PBEsol+DMFT run on MnB2TiO6 in No. 148 finished: long-time d-shell moment in the paramagnet (maximum over sites) = 4.850 μ_B, maximum equal-time d-shell moment = 4.865 μ_B
DFT (r2SCAN) run on Ga4Al2AsSb5 in C2 finished: atomic volume = 28 Å^3/atom
PET-MAD-S 1.6 (machine-learned potential) run on Sn3PtS4Se4 in No. 156, aluminum dopant on a tin site (site 1 of 3), 1 out of 9 (remark: doubtful: it includes the strain energy of another functional's geometry) finished: substitution energy = -0.8 eV
optB88-vdW run on y-Y2Si2O7, tin dopant on an yttrium site, 1 out of 8 finished: total spin magnetic moment of the cell = 1 μ_B, largest single-site spin moment (m_max) = 0.407 μ_B
hybrid DFT (HSE06) run on CuCNSe in No. 36 finished: calculated energy gap = 3.1 eV
DFT (LDA) run on In2Ga4Te5Se, neutral tellurium vacancy (site 5 of 5) in a sheet, 36-atom cell, chemical potentials of the pure elements (remark: doubtful: it includes the strain energy of another functional's geometry) finished: energy of formation = 2.4 eV
HSE06+D3(BJ) run on InClBr2 in No. 1, iodine dopant on a chlorine site (site 2 of 2), 1 out of 8 finished: calculated largest spacing between adjacent energy levels near the Fermi level = 3.496 eV, calculated ε(lowest unoccupied) − ε(highest occupied) = 3.496 eV
DFT-PBEsol run on MgRuO4 in No. 14, (001) slab, 10.0 Å thick finished: work function φ = 5.4 eV
r2SCAN+rVV10 run on CaCO3 in No. 2, (001) slab, 12.5 Å thick finished: calculated energy gap = 5.3 eV
DFT (r2SCAN) run on In4AsP3S8Se8 in C2 finished: me* = 1.21 m₀
vdW-DF-cx run on CaCo2Ga3 in No. 63, cadmium dopant on a gallium site (9-fold site), 1 out of 12 finished: average DOS within approximately ±0.4 eV of the Fermi level = 0.734 states/eV per atom
DFT (r2SCAN) run on Fe6NiPtN2 in No. 225 finished: D_calc = 9.213 g/cm³, mean nearest-neighbor separation = 2.066 Å, lattice parameter a = 7.633 Å, Pt–neighbour distance averaged over the 12 closest atoms = 2.699 Å, Ni–neighbour distance averaged over the 12 closest atoms = 2.699 Å